First-principles data

RPBE predicts that SrCu4As2 (R-3m) (remark: −0.75 eV and −0.24 eV on other faces) has a RPBE adsorption energy of H of -0.10 eV. RPBE gives a (631)-oriented surface of TaMo8 (I4/mmm) (slab: large) a RPBE adsorption energy of H of -0.82 eV. RPBE gives the (21-1) surface of Na3InBi2 (P21/c) (remark: relaxed again to a volume 10% larger than its try's) a RPBE adsorption energy of H of 0.15 eV, a RPBE Ead(OH) of -0.77 eV and an E_ads(H) − E_ads(OH) (RPBE) of 0.92 eV. RPBE predicts that a (20-1)-oriented surface of AgHg2InS4 (Cm) (remark: relaxed again to a volume 10% larger than its try's) has a RPBE adsorption energy of H of 0.46 eV. RPBE predicts that Mg5GaSn (P4/mmm) has a RPBE adsorption energy of H of -0.10 eV. RPBE predicts that Zr3N2 (R-3c) has a RPBE adsorption energy of H of -0.95 eV, a RPBE Ead(OH) of -2.067 eV and an E_ads(H) − E_ads(OH) (RPBE) of 1.11 eV. RPBE gives a (010)-oriented surface of Dy3Co2In2 (Cmmm) a RPBE adsorption energy of H of -0.60 eV. RPBE predicts that a (001)-oriented surface of ErAgSb2 (P4/nmm) has a RPBE adsorption energy of H of 0.11 eV. RPBE gives a (010)-oriented surface of LiSr2Ge3 (Pnnm) a RPBE adsorption energy of H of 0.238 eV, a RPBE Ead(CO) of -0.40 eV and an E_ads(H) − E_ads(CO) (RPBE) of 0.63 eV. RPBE gives a (110)-oriented surface of RhO2 (P42/mnm) a RPBE adsorption energy of H of -1.68 eV. RPBE predicts that La2Zn17 (R-3m) has a RPBE adsorption energy of H of -0.13 eV. RPBE predicts that Sc4Sb3Te (Cmmm) has a RPBE adsorption energy of H of 0.48 eV, a RPBE Ead(OH) of -0.97 eV and an E_ads(H) − E_ads(OH) (RPBE) of 1.45 eV. RPBE gives the (010) surface of Hf2BN (Cmcm) a RPBE adsorption energy of H of -0.708 eV. RPBE predicts that a (0001)-oriented surface of Ca3Pd7B2 (R-3m) has a RPBE adsorption energy of H of -0.39 eV. RPBE gives the (100) surface of Hg3CdTe4 (P-43m) (remark: relaxed again to a volume 11% larger than its try's) a RPBE adsorption energy of H of 0.98 eV. RPBE predicts that a (0001)-oriented surface of Ta2NbC2 (R-3m) (slab: large) has a RPBE adsorption energy of H of -0.91 eV.